Calculated properties

We ran DFT (PBEsol) on MoSSe [P-6m2] (biaxially strained by +1.6% in the (0001) plane) and found that its calculated minimum direct band gap is 0.670 eV.
When HfMoTe4 [Pmn21] is calculated with DFT-LDA (remark: doubtful: it includes the strain energy of another functional's geometry), the ΔEf is -0.44 eV/atom.
We ran DFT-LDA on a two-dimensional (2D) nanosheet of BiTaTe2Se2 (remark: doubtful) and found that its vacuum work function is 5.43 eV.
We ran PBE+D3(BJ) on NbWSSe3 [P3m1] (biaxially strained by +1% in the (0001) plane) and found that its V/N is 20.1 Å³/atom.